First-principles data

LAK on r2SCAN geometries run on a-InGaZnO4 at a low density of 5.53 g/cm³, In atom (neighbours O at 2.03, 2.04, 2.06 and 2.09 Å; nearest metal Ga at 3.37 Å; 2.83 Å from the defect) at an O vacancy (charge +1; the missing O was bonded to 3 In and 1 Zn; nearest metals In at 1.9 Å, Zn at 2.2 Å, In at 2.5 Å, In at 2.8 Å and In at 2.9 Å) (remark: not checked against measurements; a learned potential made the glass; the isotropic part lacks core polarization; this form is never the stable one in HSE06) finished: isotropic ¹¹⁵In hyperfine coupling = 182 MHz, principal ¹¹⁵In hyperfine value (smallest in size) = 178 MHz, principal ¹¹⁵In hyperfine value (middle in size) = 179 MHz, principal ¹¹⁵In hyperfine value (largest in size) = 188 MHz